## InAl3P2As2 (P-4m2), +2% uniaxial strain along [110]
HSE06 results
theoretical direct band gap: 1.984 eV

## 2H-WSe2 (P63/mmc), +2.25% biaxial strain in the (0001) plane, other dimensions held
r2SCAN+D3(BJ) results
theoretical direct band gap: 1.355 eV
expt.: unstrained WSe2 (2H, P63/mmc): smallest direct gap = 1.71 eV (77 K, A exciton transition energy, exciton binding not added)

## HgZnS2 (P3m1)
LC-ωPBE results
theoretical direct band gap: 6.144 eV

## MoSiGe (P3212), +1.5% biaxial strain in the (0001) plane, other dimensions held
r2SCAN results
remark: doubtful: the gap is so narrow that the bands may be crossed or inverted
theoretical direct band gap: 0.461 eV